First-principles data

wurtzite ZnO in P63mc, S on O's site next to interstitial H, charge +1, atom: S with 4 Zn at 2.22 to 2.31 Å, part of the defect by PBEsol ΔSCF on r²SCAN geometries (remark: such values missed their lab check, which had only other elements) => S 2p core-level binding energy shift relative to substitutional S on the O site in charge state 0 0.67 eV
C₂H₄ adsorbed on CoSi(100) exposing both Co and Si atoms by RPBE//rev-vdW-DF2 (remark: the same calculation in rev-vdW-DF2 missed its lab check on binding energies) => adsorption free energy in the harmonic approximation at 200 °C and 10 Pa 0.51 eV, adsorption free energy in the harmonic approximation at 300 °C and 10 Pa 0.75 eV, adsorption free energy in the harmonic approximation at 400 °C and 10 Pa 0.99 eV
Cl-covered Si(001)-2×1, reaction SiCl2(g) + Cl* → SiCl3* (insertion in a surface bond) at a surface Si atom, 2.36 nm² cell by r²SCAN+rVV10 (remark: not checked against measurements) => activation energy with respect to the adsorbed reactant 0.31 eV, TS energy vs. separated reactants 0.03 eV, Ea,rev 1.70 eV, overall activation energy, largest rise from any state to a later one 0.31 eV
amorphous In-Ga-Zn oxide (In:Ga:Zn = 3:1:2), In atom (bonded to 6 O at 2.13 to 2.24 Å), defect-free, quenched sample 2 by LAK on r²SCAN geometries (remark: such values missed their lab check, which had only other elements; a learned potential made the glass) => ¹¹⁵In NQCC (C_Q) 60 MHz
amorphous indium zinc oxide with an atomic In:Zn ratio of 5:1, O atom (bonded to 3 In at 2.05 to 2.12 Å), defect-free quenched configuration #1 by LAK on r²SCAN geometries (remark: such values missed their lab check; a learned potential made the glass) => ¹⁷O quadrupolar coupling constant C_Q 3.00 MHz
Sn ad-cluster of 2 atoms on W(110), lowest-energy isomer identified, without surface reaction by r²SCAN+rVV10 (remark: this method missed its lab check) => energy gain per atom on clustering of isolated adatoms (positive if clustering is favorable) 0.12 eV, energy to remove one atom from the cluster as an isolated adatom 0.24 eV, energy released per atom on forming the adsorbed cluster from free gas-phase atoms (positive if exothermic) 4.81 eV
gas-phase dissociative ionization e⁻ + ZrMe4 → ZrMe3⁺ + CH3 + 2 e⁻ by ωB97M-V//ωB97X-D3(BJ) (remark: not checked against measurements) => 0 K thermochemical threshold energy 9.51 eV
polar orthorhombic (Pca21) Hf0.5Zr0.5O2 with Si on 6.25% of the cation sites and uncompensated vacancies on 1.56% of the O sites, stress-free, one quasi-random Hf15Zr15Si2O63 cell, single domain, axis 1 the long one and 3 along the polarization as counted from fluorite by PBEsol (remark: not checked against measurements) => elastic stiffness constant C11 302 GPa, elastic stiffness constant C22 369 GPa, elastic stiffness constant C33 376 GPa, elastic stiffness constant C23 133 GPa, elastic stiffness constant C13 99 GPa, elastic stiffness constant C12 124 GPa
zinc-blende SiGe, tungsten at an interstitial site (Wᵢ), chemically ordered alloy, total spin moment of 1 μ_B in the +1 charge state and 0 μ_B in the 0 charge state by HISS + one-dimensional multiphonon theory with HSE06 coupling (remark: from an extrapolated curve; other routes probably dominate; such values missed their lab check badly, and real capture can be far faster) => direct multiphonon hole capture cross-section at room temperature, charge state 0 1.6e-19 cm²
hexagonal palladium silicide in P-62m, no. 189, free-standing [0001] nanowire (d = 0.96 nm), 18 atoms/cell, cell formula Pd₁₂Si₆, 300 K, I ∥ wire axis by RPBE on rescaled r²SCAN geometries (remark: not checked against measurements) => Sharvin conductance 6.51 G₀, ballistic electrical conductance divided by cross-section area 0.676 ×10¹⁵ S/m², Sharvin conductance per unit area relative to the bulk value 1.42, σ/σ_bulk in the constant relaxation time approximation with τ = τ_bulk 1.09
bare Mo(110) slab, reaction Mo(cht)(CO)3 → Mo(cht)(CO)2* + CO* (Mo(cht)(CO)3 = tricarbonyl(cycloheptatriene)molybdenum), 1.12 nm² slab cell, gas phase at 10 Pa by transition-state theory on rev-vdW-DF2//r²SCAN+rVV10 (remark: this method missed its lab check on sticking probabilities; a higher saddle may lie on the way) => log10 of the reverse rate constant in s⁻¹ at 250 °C 6.5
RuAl growth by thermal ALD on the aluminum-terminated (100) surface of RuAl with RuF₅ as the first precursor and AlH₃(N(CH₃)₃) as the second, doses: 10 Pa for 2 s then 100 Pa for 10 s, with 5 s purges by a mean-field microkinetic model on RPBE//rev-vdW-DF2 (worse than guessing on published processes) (remark: this model missed its lab check; some by-products' volatility is assumed; saturation is unsure, as dense layers rebuild the surface; growth, off the film's composition; the co-reactant alone keeps depositing its own metal) => net Al growth per cycle at 200 °C 1.2 atoms/nm², net Ru growth per cycle at 200 °C 2.3 atoms/nm²